Computed values

formula  symmetry  case  functional  remark  result
ordered Mo<sub>0.5</sub>W<sub>0.5</sub>Si<sub>2</sub>  No. 129  under biaxial strain of +2% in the (001) plane, other dimensions fixed  r2SCAN  -  mean distance to the nearest neighbour 2.584 Å; shortest distance from Mo to its first shell of neighbours 2.617 Å; longest distance from Mo to its first shell of neighbours 2.647 Å
CoCu<sub>4</sub>  No. 84  lattice fixed to that of PdCu<sub>4</sub>  PBEsol  -  mean distance to the nearest neighbour 2.499 Å; mean distance from the Co site to its 12 nearest neighbours 2.568 Å
ScRhNiSn  No. 119  lattice fixed to that of ScRhPtSn  r2SCAN  -  mean distance to the nearest neighbour 2.840 Å; mean distance from the Ni site to its 12 nearest neighbours 2.888 Å
Pt2Al3  P-3m1  +2.4% uniaxial strain along [0001], other dimensions held  r2SCAN  -  mean distance to the nearest neighbour 2.552 Å; shortest distance from Al to its first shell of neighbours 2.542 Å; longest distance from Al to its first shell of neighbours 3.070 Å
Hg<sub>6</sub>ZnCd<sub>5</sub>Se<sub>4</sub>Te<sub>8</sub>  No. 42  under +3.6% shear between [100] and [010]  r2SCAN  -  mean distance to the nearest neighbour 2.732 Å; shortest distance from Hg to its first shell of neighbours 2.708 Å; longest distance from Hg to its first shell of neighbours 2.837 Å
VFe<sub>8</sub>  No. 139  under biaxial strain of +1.5% in the (001) plane, other dimensions fixed  PBEsol  doubtful  mean distance to the nearest neighbour 2.449 Å; shortest distance from V to its first shell of neighbours 2.455 Å; longest distance from V to its first shell of neighbours 2.455 Å
NbRuSi  No. 189  lattice fixed to that of HfRuSi  r2SCAN  -  mean distance to the nearest neighbour 2.558 Å; mean distance from the Nb site to its 11 nearest neighbours 2.857 Å
La5P4Sb  Immm  on the lattice of La5As4Sb  r2SCAN  -  mean distance to the nearest neighbour 3.078 Å; mean distance from the P site to its 6 nearest neighbours 3.115 Å
inverse spinel magnesium orthotitanate  No. 74  under biaxial strain of +3% in the (010) plane, other dimensions fixed  PBEsol  -  mean distance to the nearest neighbour 1.994 Å; shortest distance from Mg to its first shell of neighbours 1.991 Å; longest distance from Mg to its first shell of neighbours 2.174 Å
CuBiO2  P21/m  -2.25% biaxial strain in the (001) plane, other dimensions held  PBEsol  -  mean distance to the nearest neighbour 1.904 Å; shortest distance from Bi to its first shell of neighbours 2.191 Å; longest distance from Bi to its first shell of neighbours 2.627 Å
NbAg<sub>4</sub>  No. 12  lattice fixed to that of VAg<sub>4</sub>  PBEsol  -  mean distance to the nearest neighbour 2.822 Å; mean distance from the Nb site to its 12 nearest neighbours 2.841 Å
CeBiTe  P4/nmm  on the lattice of LaBiTe  PBEsol  -  mean distance to the nearest neighbour 3.217 Å; mean distance from the Ce site to its 9 nearest neighbours 3.365 Å
ZrCoNiZn  No. 22  under biaxial strain of +3% in the (110) plane, other dimensions fixed  r2SCAN  -  mean distance to the nearest neighbour 2.670 Å; shortest distance from Co to its first shell of neighbours 2.670 Å; longest distance from Co to its first shell of neighbours 2.670 Å
Ti3NbCu2  P4/mmm  +2.4% biaxial strain in the (100) plane, other dimensions held  PBEsol  -  mean distance to the nearest neighbour 2.716 Å; shortest distance from Ti to its first shell of neighbours 2.680 Å; longest distance from Ti to its first shell of neighbours 3.235 Å
TiVNiSi3  Amm2  on the lattice of TiNbNiSi3  r2SCAN  -  mean distance to the nearest neighbour 2.528 Å; mean distance from the V site to its 12 nearest neighbours 2.667 Å
ordered MnS<sub>0.75</sub>Se<sub>0.25</sub>  No. 156  lattice fixed to that of Cd<sub>4</sub>S<sub>3</sub>Se  PBEsol  -  mean distance to the nearest neighbour 2.536 Å; mean distance from the Mn site to its 4 nearest neighbours 2.556 Å
MgVBr<sub>6</sub>  No. 148  under biaxial strain of +3% in the (0001) plane, other dimensions fixed  r2SCAN  -  mean distance to the nearest neighbour 2.531 Å; shortest distance from Mg to its first shell of neighbours 2.706 Å; longest distance from Mg to its first shell of neighbours 2.706 Å
Ag<sub>2</sub>SiSeTe<sub>2</sub>  No. 36  under biaxial strain of +1.6% in the (100) plane, other dimensions fixed  r2SCAN  -  mean distance to the nearest neighbour 2.535 Å; shortest distance from Si to its first shell of neighbours 2.373 Å; longest distance from Si to its first shell of neighbours 2.492 Å
CoNiFe<sub>6</sub>  No. 65  under +4.5% shear between [010] and [100]  r2SCAN  -  mean distance to the nearest neighbour 2.412 Å; shortest distance from Fe to its first shell of neighbours 2.412 Å; longest distance from Fe to its first shell of neighbours 2.517 Å
Rh<sub>3</sub>Ni<sub>3</sub>Cu  No. 8  lattice fixed to that of Co<sub>3</sub>Ni<sub>3</sub>Cu  r2SCAN  -  mean distance to the nearest neighbour 2.426 Å; mean distance from the Rh site to its 12 nearest neighbours 2.485 Å
TaTcIrGa  No. 131  lattice fixed to that of TaTcIrAl  r2SCAN  -  mean distance to the nearest neighbour 2.684 Å; mean distance from the Ga site to its 8 nearest neighbours 2.684 Å
Zr<sub>4</sub>Cu<sub>4</sub>Si<sub>3</sub>Ge  No. 6  lattice fixed to that of Zr<sub>4</sub>Ir<sub>4</sub>Si<sub>3</sub>Ge  r2SCAN  -  mean distance to the nearest neighbour 2.544 Å; mean distance from the Cu site to its 4 nearest neighbours 2.475 Å
HfZr<sub>3</sub>Si<sub>2</sub>Ge<sub>2</sub>  No. 6  lattice fixed to that of HfTi<sub>3</sub>Si<sub>2</sub>Ge<sub>2</sub>  r2SCAN  -  mean distance to the nearest neighbour 2.534 Å; mean distance from the Zr site to its 7 nearest neighbours 2.686 Å
K<sub>6</sub>ZnCdH<sub>10</sub>  No. 121  under biaxial strain of +2% in the (001) plane, other dimensions fixed  r2SCAN  -  mean distance to the nearest neighbour 2.185 Å; shortest distance from H to its first shell of neighbours 1.655 Å; longest distance from H to its first shell of neighbours 2.853 Å